monoclinic HfO2(001) between TaN(001) electrodes, Ta atom (bonded to 5 N at 2.08 to 2.75 Å and 1 Cl at 2.48 Å; bonded to the added Cl; in the electrode's outer plane) at Cl on O's site (2.2 Å into the monoclinic HfO2(001) from the electrode's outer plane) in a stack; PBEsol ΔSCF on r2SCAN geometries (remark: atoms' shifts narrowly missed their lab check; one small model of the interface; the stack has a lower, rebuilt form); ΔBE (Ta 4f, Fermi-referenced solid minus vacuum-referenced TaF₅ gas) -11.28 eV; Ta 4f binding energy shift with respect to the average peak position within the electrode without the defect 0.23 eV; initial-state component of the Ta 4f binding-energy shift, referenced to the average peak position inside the electrode in the defect-free structure 0.19 eV; final-state shift ΔE_final(Ta 4f) from the defect-free electrode-interior average 0.04 eV
amorphous Al₂O₃ capacitor with TaN(001) electrodes, Ta atom (bonded to 6 N at 2.13 to 2.30 Å; 4.4 Å into the electrode from the electrode's outer plane) in a stack; PBEsol ΔSCF on r2SCAN geometries (remark: atoms' shifts narrowly missed their lab check; one small model of the interface; the stack has a lower, rebuilt form); ΔBE (Ta 4f, Fermi-referenced solid minus vacuum-referenced TaF₅ gas) -11.36 eV; Ta 4f chemical shift from the mean binding energy in the electrode interior -0.02 eV; initial-state Ta 4f binding-energy shift with respect to the average line position in the electrode interior -0.02 eV; Ta 4f final-state shift (screening part only) relative to the electrode-interior mean 0.00 eV